Computed values

[DFT-HSE06] cubic TaRuFe4 (space group F-43m): magnetic moment = 2.1 μB/atom
[vdW-DF-cx] tetragonal Ba4CuZn (space group P4/mmm), on the lattice of Ba4AgZn: density of states within about 0.2 eV of the Fermi level = 1.132 states/eV per atom
[MS2] CsKH2I4 (space group I422): computed smallest direct gap = 4.166 eV
[DFT (LDA)] Mo, +1.6% biaxial strain in the (111) plane, other dimensions held: resistivity times mean free path, ρλ (in the basal plane) = 5.910 10⁻¹⁶ Ω m², resistivity times mean free path, ρλ (along c) = 5.935 10⁻¹⁶ Ω m², energy relative to the unstrained cell = 15.04 meV/atom, mean in-plane stress, positive in tension = 9.745 GPa
[optPBE-vdW] rhombohedral Ge3Bi2Se2Te4 (space group R3m): formation energy = -0.2 eV/atom
[rVV10] rhombohedral BiIn3Te6 (space group R3m) (remark: without LO-TO splitting): highest zone-center phonon = 139 cm-1
[DFT-r2SCAN] In5Ga2P3As4 (space group R3m): volume = 26 Å³/atom
[HISS] tetragonal HfZrTa2V4Ge4 (space group I4mm): volume = 16 Å³/atom